Simulation summary

Formula & Space group & Method & VB spin splitting [meV] & Conduction-band spin splitting Δ_c [meV] \\
\hline
ZrTiO₄ & #1 & r²SCAN with spin–orbit coupling & 0.00 & 6 \\